Computed values

MgTiF6 (P-31c) by PBEsol → computed minimum direct energy gap 4.872 eV